Simulation summary

- GaInZnMg2 [P2_1/m]: r2SCAN meta-GGA elastic constant (C44) 17.9 GPa, elastic constant (C55) 29.5 GPa, elastic constant (C66) 27.0 GPa, elastic constant (C15) 0.1 GPa, elastic constant (C25) 0.8 GPa, elastic constant (C35) 5.8 GPa
- Al3Y5La [P-62m]: r2SCAN meta-GGA elastic constant (C11) 97.5 GPa, elastic constant (C12) 47.7 GPa, elastic constant (C13) 23.7 GPa, elastic constant (C33) 98.0 GPa, elastic constant (C44) 36.1 GPa
- C12H26Cl2N2O4Pd [P-1]: r²SCAN+rVV10 elastic constant (C45) -2.1 GPa, elastic constant (C46) 0.5 GPa, elastic constant (C56) 2.2 GPa
- Mo3Ho2Si4 [P2_1/c]: r2SCAN meta-GGA elastic constant (C44) 105 GPa, elastic constant (C55) 103 GPa, elastic constant (C66) 125 GPa, elastic constant (C15) -1.1 GPa, elastic constant (C25) -10.6 GPa, elastic constant (C35) 8.2 GPa